[MACE-MPA-0 (machine-learned potential)] LaMg (Cmcm, no. 63) (remark: doubtful: it relaxed to a cell whose proportions differ from the given one's by over 8%): formation energy = 0.05 eV per atom; vs measured: LaMg (ζ): formation enthalpy = -18 kJ/mol, or -0.0933 eV/atom
[LDA] C4Ge2Pb3Sn3 (Cm, no. 8): formation energy = 0.93 eV per atom
[r²SCAN] AlMgRu (Pmmm, no. 47): formation energy = -0.29 eV per atom
[r²SCAN] In2GaAlP4 (Pm): formation energy = -0.47 eV per atom
[r2SCAN-L] F3Li2Na (I4/mmm, no. 139): formation energy = -2.89 eV per atom
[r²SCAN] Pd2ZnZr (I4/mmm, no. 139): formation energy = -0.69 eV per atom
[GGA-PBEsol] AsIn5N2PSb (Cm, no. 8): formation energy = 0.07 eV per atom
[HSE] PtS3SeTa (P3m1, no. 156) (remark: doubtful: it includes the strain energy of another functional's geometry): formation energy = -0.72 eV per atom
[HSE] Ge2LuPd2 (I4/mmm, no. 139) (remark: doubtful: it includes the strain energy of another functional's geometry): formation energy = -0.87 eV per atom
[r²SCAN] CrRu2Sn (R-3m, no. 166): formation energy = -0.15 eV per atom
[WC] CsRbHgTe (F-43m): formation energy = -0.73 eV per atom
[TM] Al2Si4W3 (C2, no. 5) (remark: doubtful: it includes the strain energy of another functional's geometry): formation energy = -0.42 eV per atom
[vdW-DF3-opt1] K2CdSnBr6 (R3): formation energy = -1.44 eV per atom
[r2SCAN+SOC] Bi2PY3 (P-3m1, no. 164): formation energy = -1.34 eV per atom
[r²SCAN] Ir2Si (Fm-3m, no. 225): formation energy = -0.54 eV per atom
[r²SCAN] Fe4V (I4/mmm, no. 139) (remark: doubtful): formation energy = -0.08 eV per atom